First-principles data

compound, symmetry, method, remark, mixing energy relative to PtCuAl4 and IrCuAl4 in the I422 structure [meV per atom]
IrPtCu2Al8, P422, WC, doubtful: it includes the strain energy of another functional's geometry, -1.741